DFT results

[HSE06 on r²SCAN geometries] amorphous InGaZnO4, O atom (bonded to 2 In and 2 Ga; 2.66 Å from the defect) at an O vacancy holding two H (charge 0; as two H on metals; the missing O was bonded to 3 In and 1 Zn; nearest metals In at 2.1 Å, In at 2.3 Å, Zn at 2.3 Å, In at 2.4 Å and Zn at 2.9 Å) (remark: such values missed their lab check; a learned potential made the glass; includes a lasting rearrangement of the glass): ¹⁷O C_Q = 1.86 MHz